Computed values

crystal	system	theory	remark	result
gas-phase dissociative ionization e⁻ + BMe2(PH3) → BMe(PH3)⁺ (rearranged) + CH3 + 2 e⁻	-	ωB97M-V//ωB97X-D3(BJ)	not checked against measurements; a structure keeps a stray imaginary mode	0 K thermochemical threshold energy 9.63 eV
In-Ga-Zn oxide (amorphous, 1:1:4 metal atomic ratio)	Zn atom (bonded to 4 O; 3.56 Å from the defect) at an O vacancy holding one H (charge -1; as H on metal; the missing O was bonded to 4 Zn; nearest metals Zn at 1.1 Å, Zn at 1.6 Å, Zn at 2.2 Å, Zn at 3.2 Å and Zn at 3.3 Å)	r2SCAN	not checked against measurements; a learned potential made the glass; metals trap two of the electrons, and in HSE06 such forms are almost never as stable as charge +1; includes a lasting rearrangement of the glass; without the cell's charged background, about 0.2 eV higher per unit of positive charge; with the core hole its sign may differ	initial-state Zn 1s core-level binding energy shift relative to the Zn average in the defect-free film -0.38 eV; initial-state zinc 1s core-electron binding energy minus that of the same atom without the defect -0.04 eV